According to PBEsol, random substitution of iridium by aluminum in IrAl$_3$ [#194] (6.2 defects per 100 lattice sites, i.e. 25% of the Ir sublattice) (remark: the perfect host distorts too; the lattice partly rebuilt itself on relaxing; a cell changed shape, which a film might not allow) has a calculated density of 6.11 g/cc and a volume change relative to the perfect crystal with the same number of lattice sites (uncertainty at least 0.5 percentage points) of 3.5 %.

According to r2SCAN+rVV10, a substrate-free HfO$_2$ film with a thickness of 8 cation layers, cut parallel to the (011) plane of the polar Pca21 crystal (bulk P along [001], H$_2$O surface density of 5 per 37 Å² on each of the two faces) (remark: not checked against measurements; some molecules are loosely bound and turn easily; sensitive to the arrangement of H) has a vacuum level offset ΔE$_{vac}$ (positive polar face minus negative polar face) of -2.49 eV.

At the r2SCAN level, As substituting for Si at the coincidence interface of Si-terminated CoSi2(111) with Ru(0001) (one solute atom per 0.86 nm², matched at 7:13 surface cells, rotated by 5.2°, Ru strained by 2% and 2%) (remark: this method missed its lab check; an idealized interface, with no sites tried inside the Ru; the conductor would break within itself first) shows a Rice-Wang strengthening energy per solute atom (positive = strengthening, negative = embrittling), solute remaining on the Ru surface of -1.25 eV and a change in work of separation per unit area (solute on the Ru fracture surface) of -0.23 J/m².

According to HSE06-D3(BJ)//r2SCAN+rVV10, the etch reaction NiCl2(s) + 2 pyridine(g) → NiCl2(py)2(g) (py = pyridine) of bulk NiCl$_2$ crystal [R-3m] (remark: only r2SCAN+rVV10 has a lab check's verdict; a structure isn't fully relaxed; another spin state is close in energy) has a total reaction energy per atom removed of -0.08 eV.

At the PBE0-D3(BJ)//ωB97X-D3(BJ) level, gaseous Mo(CO)4(CNMe) (name: tetracarbonyl(methyl isocyanide)molybdenum) shows a vertical ionization energy of 7.62 eV.

At the rev-vdW-DF2 level, Rh(hfac) adsorbed on Rh(211) (hfac: hexafluoroacetylacetonate) shows a shortest bond between an Rh atom of the adsorbate and an Rh atom of the surface of 2.54 Å, a nearest surface Rh distance from adsorbate O of 2.18 Å, a nearest surface Rh distance from adsorbate C of 2.10 Å, a maximum Rh-O bond length within the adsorbate of 2.19 Å, a maximum O-C bond length within the adsorbate of 1.36 Å and a longest intra-adsorbate C-C bond length of 1.54 Å.

According to r2SCAN+rVV10, In-doped monoclinic HfO$_2$ (P21/c) with In on 18.8% of cation sites and charge-compensating vacancies on 4.69% of O sites (fully relaxed, single Hf$_{26}$In$_6$O$_{61}$ SQS) has an average Bader charge of In of 2.00 e, an average Bader charge of Hf of 2.72 e and an average Bader charge of O of -1.35 e.

According to B3LYP-D4/C-PCM, the aqueous cleavage of the Si-O bond of Si(OH)2(O⁻)-OSiH3 (a cluster model of SiO2 in an alkali) by HF with H3O⁺ (3 additional explicit water molecules, 1 M preassociated etchant, associative pathway) (remark: this method missed its lab check) has a ΔG at 25 °C from the lower to the upper of the two points defining the ωB97M-V barrier of 47.7 kJ mol⁻¹.